Simulation summary

The reaction O-[C4H12NSi]* + RuCp2 → O-Ru(C5H5)* + [C4H12NSi]C5H5 (RuCp2 = bis(cyclopentadienyl)ruthenium) at a full inhibitor layer of bis(dimethylamino)dimethylsilane (bound by SiMe2(NMe2)2 + H* → SiC4H12N* + C2H7N; 2.1 per nm²) on amorphous SiO2 with 4.1 OH per nm² (1.45 nm² cell, gas at 10 Pa) was studied in transition-state theory on optB88-vdW//r2SCAN+rVV10 (remark: not checked against measurements; a higher saddle may lie on the way; from a constrained structure, not a true saddle; one patch of a glass that a learned potential made; the slab has a lower form; with estimated vibrations), where its log10 of the rate constant from the adsorbed state in s⁻¹ at 250 °C equals -28.0.